DFT results

- magnesium silicon arsenide (P-42c, #112), (102) facet: r2SCAN (remark: may be polar) surface formation energy 0.70 J/m^2